Simulation summary

When CoTi₃ (space group Pm3̄m, cubic) is calculated with PET-OMat-S (machine-learned potential) (remark: doubtful: the cell and its end members may not have kept one structure), the enthalpy of mixing ΔH_mix with respect to pure Fm3̄m titanium and Fm3̄m cobalt is -61.76 meV/atom.